Calculated properties

Task: estimate the harmonic transition-state theory on rev-vdW-DF2 result for the reaction CNC(CH3)NC* → CH3CNC* + CN* on Ru(10-15) (remark: this method missed its lab check on barriers).
Answer: decadic logarithm of the forward rate coefficient in s⁻¹ at 200 °C 7.1, decadic logarithm of the forward rate coefficient in s⁻¹ at 300 °C 8.2, decadic logarithm of the forward rate coefficient in s⁻¹ at 400 °C 8.9 and common logarithm of the rate constant of the back reaction in s⁻¹ per site, at 300 °C and unit coverages 1.6

Q: What does harmonic transition-state theory on rev-vdW-DF2 give for the reaction MoCpN(CO)2* → MoCp(CO)2* + N* on Mo(110) (remark: this method missed its lab check on barriers; the saddle has no imaginary mode on a rigid slab)?
A: The decadic logarithm of the forward rate coefficient in s⁻¹ at 200 °C is 3.8, the decadic logarithm of the forward rate coefficient in s⁻¹ at 300 °C is 5.5, the decadic logarithm of the forward rate coefficient in s⁻¹ at 400 °C is 6.7 and the common logarithm of the rate constant of the back reaction in s⁻¹ per site, at 300 °C and unit coverages is 7.0.